Within ωB97X-D3(BJ), gaseous AlMe2(Me-amd) (name: (N,N'-dimethylacetamidinato)dimethylaluminium) is found to have an Al–C interatomic distance (central atom to ligand) of 1.962 angstrom, an Al–N interatomic distance (central atom to ligand) of 1.947 angstrom, a carbon–aluminum–carbon angle of 120 °, a bond angle ∠(C–Al–N) of 114 ° and a nitrogen–aluminum–nitrogen angle of 69 °.
Within RPBE//rev-vdW-DF2, NH2(a) → NH(a) + H(a) on IrAl(110)-Al/Ir is found to have a reaction barrier measured from the adsorbed reactant of 1.10 eV.
polar orthorhombic (Pca21) HfO2 with Y on 6.25% of the cation sites and compensating vacancies on 1.56% of the O sites, with the dopants filling adjacent cation planes in turn, normal to the polar phase's b axis (tetragonal-phase-mediated homogeneous ferroelectric switching, Hf30Y2O63 supercell, zero external stress) was studied in GGA-PBEsol (remark: not checked against measurements), where its ferroelectric switching energy barrier equals 58.2 meV per formula unit and its energy difference between the reversed and initial states at fixed dopant positions equals 6.3 meV per formula unit.
Within r2SCAN-D4//ωB97X-D3(BJ), the gas-phase dissociative ionization e⁻ + AlMe2(OSiH3) → AlMe2⁺ + SiH3O + 2 e⁻ (remark: not checked against measurements) is found to have a thermochemical threshold at 0 K of 11.90 eV.
Within r2SCAN+rVV10//rev-vdW-DF2, HCO adsorbed on Mo(110) with a precoverage of 1.7 (CH3)3CN nm⁻² (lateral cell area: 1.75 nm²) (remark: the same calculation in rev-vdW-DF2 missed its lab check on clean surfaces) is found to have an energy of formation from CH4(g), H2O(g) and H2(g) of 0.15 eV.
A C atom (bonded to H, O and C, and to O of the surface) of intact adsorbed butanal on am-HfO2 with a surface OH concentration of 6.7 per nm² (surface coverage 0.84 nm⁻²) was studied in r2SCAN ΔSCF on r2SCAN+rVV10 geometries (remark: its lab check passed, but had no case like this; one small patch, and a learned potential made the glass; a bond of the surface opens), where its C 1s BE (vs. E_vac of the adsorbate-free surface, one-point calibration to experiment) equals 292.31 eV.
Within PBEsol ΔSCF on HSE06 geometries, an O atom (bonded to 1 H at 0.98 Å, 1 Ga at 1.91 Å and 1 Zn at 1.92 Å; bonded to the added H; 1.7 Å into the amorphous InGaZnO4 from the interface) at an O vacancy with added 2 H (charge +4; 1.8 Å into the amorphous InGaZnO4 from the interface) in a stack of amorphous Al2O3 on amorphous InGaZnO4 (remark: atoms' shifts narrowly missed their lab check; one small model of the interface; includes a wider rearrangement of the stack; atoms move off their sites; the passivant doesn't stay bonded at the defect; the defect has rebonded away from its first site) is found to have an O 1s core-level shift with respect to the mean binding energy in the interior of a-InGaZnO4 without the defect of 2.51 eV, an initial-state (IS) core-level shift ΔEIS of O 1s, with the mean binding energy inside the defect-free amorphous InGaZnO4 taken as zero of 1.64 eV and a final-state shift ΔEFS(O 1s) vs. the mean line inside a-InGaZnO4 without the defect of 0.87 eV.
Within RPBE//rev-vdW-DF2, the reaction H2O* + O* → 2 OH* on Ni/Si-terminated NiSi(010) (axes b < a < c) is found to have a ΔE‡ from the separately adsorbed reactants of 0.15 eV.
BH2 adsorbed on Ru(10-15) was studied in rev-vdW-DF2, where its net atoms-in-molecules (AIM) charge of the adsorbate equals -0.30 e, its adsorption-induced work function change at a coverage of one adsorbate per 1.35 nm² equals 0.01 eV and its top harmonic vibrational frequency of the adsorbed species equals 1696 cm⁻¹.
an adlayer of TiCp on Al-terminated γ-TiAl(110) (lateral cell area: 1.83 nm²) was studied in optB88-vdW//rev-vdW-DF2 (remark: not checked against measurements), where its average formation energy per adsorbate at a coverage of 2.7 nm⁻², relative to bulk Ti and gas-phase CH4 and H2 equals 3.77 eV.
Within r2SCAN meta-GGA, phosphorus at the coincidence-lattice interface between the (001) faces of Mo and TiN (solute coverage 1 atom per 0.79 nm², 8:9 coincidence cell, 45° rotation, TiN strained -0.7% and -0.7%) (remark: not checked against measurements; an idealized interface, with no sites tried inside the TiN) is found to have a solute segregation energy to the free TiN fracture surface relative to a substitutional site in bulk Mo (negative if bound) of -0.23 eV.
Within RPBE//rev-vdW-DF2, the decomposition of surface-bound CHCHC to surface-bound CCHC and H on Rh(111) with 4.0 coadsorbed C atoms per nm² (lateral cell area: 1.01 nm²) (remark: the layer rearranges into a higher form than its reference, and a lower one may exist) is found to have a reaction barrier measured from the adsorbed reactant of 0.80 eV, a reverse barrier referenced to the products adsorbed separately of 0.47 eV and an ETS(covered) − ETS(clean), both relative to the gas phase of 0.56 eV.
Within r2SCAN-D4/SMD//B3LYP-D4 with 12 explicit outer waters, the aqueous equilibrium [Ge(OH)5]⁻ + C2H2O4 ⇌ [Ge(C2O4)(OH)3(H2O)]⁻ + H2O (ligand, in any protonation state: oxalate) (remark: not checked against measurements, and ωB97M-V/SMD's mean absolute error on binding constants is 1.8 log units) is found to have a base-10 logarithm of the equilibrium constant at 25 °C of 10.6.
Within ωB97M-V//PBE0-D3(BJ), the gas-phase reaction Hf(nBu)Cl3 → HfHCl3 + C4H8 (C4H8: 1-butene) (remark: not checked against measurements) is found to have a reaction enthalpy ΔHr at T = 298 K of 128.0 kJ mol⁻¹, a ΔG (298 K, 1 bar) of 80 kJ mol⁻¹, a ΔG (500 K, 1 bar) of 44 kJ mol⁻¹ and a ΔG (700 K, 1 bar) of 8 kJ mol⁻¹.
Within r2SCAN-D4//ωB97X-D3(BJ), the gas-phase EI fragmentation pathway HCOOH + e⁻ → [HCO]⁺ + OH + 2e⁻ (parent molecule: formic acid) is found to have a thermochemical threshold at 0 K of 12.99 eV.
An O atom (bonded to 1 Ti at 1.89 Å and 2 Hf at 2.06 to 2.26 Å; 1.9 Å into the amorphous HfO2 from the electrode's outer plane) in a stack of TiN(001)/a-HfO2/TiN(001) stack with 5.2 extra O atoms per nm² was studied in r2SCAN meta-GGA (remark: one small model of the interface; the stack has a lower, rebuilt form), where its topological (Bader) charge of O in the ground state equals -1.28 e and its increase in electron population on the core-hole atom from states within about 1 eV of the Fermi energy equals 0.00.
Within transition-state theory on rev-vdW-DF2//r2SCAN+rVV10, the reaction RuCpEt(CO)2 → C9H9O2Ru* + H* (by C-H scission; RuCpEt(CO)2 = dicarbonyl(cyclopentadienyl)(ethyl)ruthenium) on bare Cu(111) (0.88 nm² cell, gas at 10 Pa) (remark: this method missed its lab check on sticking probabilities; a lower path may exist; assumes that the H is carried off; with estimated vibrations) is found to have a log10 of the net turnover frequency in s⁻¹ at 150 °C, neglecting competing reactions of -11.4, a log10 of the net turnover frequency in s⁻¹ at 250 °C, neglecting competing reactions of -9.6, a log10 of the net turnover frequency in s⁻¹ at 350 °C, neglecting competing reactions of -8.3 and a log10 of the net turnover frequency in s⁻¹ at 450 °C, neglecting competing reactions of -7.4.
An O atom (bonded to 1 Ga and 2 Zn at 1.87 to 1.93 Å) in amorphous InGaZnO4 cooled from the melt at 270 K/ps (quenched structure 8, no defects) was studied in HSE06 on r2SCAN geometries (remark: such values missed their lab check; a learned potential made the glass), where its ¹⁷O quadrupole coupling C_Q (eQV_zz/h) equals 4.34 MHz.
HfCl4 adsorbed on a full inhibitor layer of pyrrole (bound by pyrrole → C4H4N* + ½ H2; 4.7 per nm²) on bare W(110) (1.48 nm² cell, gas at 10 Pa) was studied in transition-state theory on r2SCAN+rVV10 (remark: not checked against measurements; with estimated vibrations), where its log₁₀ of the equilibrium fractional surface coverage of the undissociated molecule at 250 °C, reactions excluded equals -7.2.
Within HSE06 hybrid DFT, an O vacancy near the interface of SiO2 on Si0.75Ge0.25(001) strained to Si (2.7 Å into the amorphous SiO2 from interface 1, at a site bonded to 2 Si) (remark: one site in one model; one charge is only metastable; this method missed its lab check; includes rebonding) is found to have a total mass-weighted displacement, +1/0 of 12.0 amu^½ Å.
Within PBE0-D3(BJ)//ωB97X-D3(BJ), non-resonant production of the fragment ion pair Al⁺ + SiH3⁻ by electron impact on gaseous Al(SiH3) (remark: not checked against measurements) is found to have a thermochemical threshold at 0 K of 7.13 eV.
the gas-phase conversion of BCl3 to BCl2SiH3 via silylation by Si2H6 with release of SiH3Cl was studied in ωB97X-D3(BJ), where its reacting B-Cl bond length in reactant 1 equals 1.74 angstrom, its Mayer bond order of the reacting B-Cl bond in the first reactant equals 1.33, its atomic charge of B in the first reactant from Hirshfeld population analysis equals 0.16 e, its reacting Si–Si bond distance in reactant 2 equals 2.33 angstrom, its Mayer bond order of the reacting Si–Si bond in the second reactant equals 0.95 and its net atomic charge of the reacting Si in reactant 2 by Hirshfeld partitioning equals 0.2 e.
Within ωB97M-V/SMD//B3LYP-D4, the first intermediate in the wet etching of silicon nitride by NH2O⁻(aq), modeled as Si-N bond breaking in the Si(NHSiH3)2F-NHSiH3 cluster (3 further explicit waters, etchant at 1 mol/L, associative path; at this point: adduct) is found to have a Wiberg bond index of the Si–N bond to the leaving group of 0.72, an IAO atomic charge at the Si centre of 1.75 e, an IAO charge on the leaving N of -1.17 e and a Wiberg index of the Si–O bond just formed of 0.52.
Within harmonic transition-state theory on optB88-vdW//rev-vdW-DF2, the dissociation of adsorbed CHCHCH into adsorbed C2H2 and CH on the Si-terminated (112) surface of tetragonal MoSi2 (remark: the same calculation in rev-vdW-DF2 missed its lab check on barriers; the surface itself rearranges) is found to have a decadic logarithm of the forward rate coefficient in s⁻¹ at 200 °C of 1.0, a decadic logarithm of the forward rate coefficient in s⁻¹ at 300 °C of 3.1, a decadic logarithm of the forward rate coefficient in s⁻¹ at 400 °C of 4.6 and a log10 kb (s⁻¹ per site, unit coverages) at 300 °C of 1.5.
Within GGA-PBEsol, a single Mo adatom on monolayer WSe2 (remark: the same calculation in r2SCAN+rVV10 missed its lab check on barriers) is found to have an Ed (hopping, easiest direction) of 0.194 eV.
Within HISS, Si_2O≡Si dangling bond near the interface in Si(001)/SiO2/HfO2 (0.6 Å into the Si from interface 1, the upper (001) face of Si against SiO2, total charge 0, reaction: Si-H → H in one of that atom's back bonds) (remark: one path at one site in one model; the end is hardly a minimum; the same calculation in HSE06 missed its lab check) is found to have a barrier height for the reverse reaction of 0.03 eV and an energy of the final state relative to the initial state of 2.37 eV.
SiI on the Si-terminated (110) surface of Mo3Si was studied in rev-vdW-DF2 (remark: this method missed its lab check), where its energy of formation from SiH4(g), HI(g) and H2(g) equals -1.60 eV.
Within rev-vdW-DF2 on r2SCAN+rVV10 geometries, the reaction Si-O + HF → Si-F + H-O of one molecule with one Si-O bond in amorphous phase of Si2N2O (attack on Si bonded to 3 O and 1 N, cleaving one 1.63 Å bond to O that bridges 2 Si at 120°, site chosen for low TS energy) (remark: the same calculation in r2SCAN+rVV10 missed its lab check on reaction energies; a learned potential made the glass; the attacked bond doesn't fully break) is found to have a reaction energy relative to the gas-phase molecule and the pristine glass (negative = exothermic) of -0.89 eV.
Interstitial Au in β-silicon nitride (most stable configuration on the diffusion path) was studied in HSE06 hybrid DFT (remark: not checked against measurements), where its relaxation volume ΔV_rel of the +1 charge state, Fermi energy at the valence band edge equals 4.7 Å3 and its relaxation volume ΔV_rel of the +1 charge state, Fermi energy at the conduction band edge equals 6.9 Å3.
The reaction B-N + NH3 → B-NH2 + H-N of one molecule with one B-N bond in H-containing amorphous SiBCN (8 at.% H, simulated as Si28B24N54C8H10) (selected typical bond: 1.45 Å, target B coordination: 2 N and 1 C, leaving N coordination: 1 B and 2 Si, angles to the bond at that N: 104°, 116°) was studied in PBE0-D3(BJ) on r2SCAN+rVV10 geometries (remark: the same calculation in r2SCAN+rVV10 missed its lab check on reaction energies; the glass is a bond-switching model; other bonds change too; this glass's gap and easiest reactions may be those of defects; the attacked bond doesn't fully break), where its reaction energy relative to the gas-phase molecule and the pristine glass (negative = exothermic) equals 0.04 eV.
Within r2SCAN meta-GGA, B20-structured CoSi(001) / TiN(111) (Ti-terminated) coincidence interface containing interstitial B (solute coverage 1 atom per 1.15 nm², 6:15 coincidence cell, 0° rotation, TiN strained 1.5% and -2.4%) (remark: this method missed its lab check; an idealized interface, with no sites tried inside the TiN; the host has moments that may be an artifact; the interface was relaxed in a higher electronic state; the conductor would break within itself first) is found to have a change in Griffith work of interfacial separation per solute atom (Rice-Wang, negative if embrittling), solute on the TiN fracture surface of 0.64 eV and a change in interfacial work of separation ΔW_sep per area, solute on the TiN side after fracture of 0.09 J m⁻².
a T-phase (P4mm) PbZr0.5Ti0.5O3 (001) layer between two grounded Pt (001) contacts (17 cation planes thick, ending in PbO, ordered alloy, fcc Pt strained to fit the film, abrupt single-domain model, planes counted from the interface that the polarization points away from) was studied in r2SCAN+rVV10 (remark: not checked against measurements), where its DOS(EF) of cation plane 13 equals 5.6e-05 per eV per cation, its DOS(EF) of cation plane 14 equals 0.00049 per eV per cation, its DOS(EF) of cation plane 15 equals 0.0019 per eV per cation, its DOS(EF) of cation plane 16 equals 0.012 per eV per cation and its DOS(EF) of cation plane 17 equals 0.072 per eV per cation.